DFT results

compound, space group, case, method, surface energy per unit area [J/m²]
TiPt7, "I4/mmm, No. 139", (112) facet, r2SCAN meta-GGA, 2.0
Ni4Ge3Si, P21/m, "(10-2) surface, no spin", r2SCAN meta-GGA, 1.6